We ran rVV10 on BaBi$_{2}$S$_{4}$ (space group R$\bar{3}$m) and found that its K$_{0}$ is 40 GPa.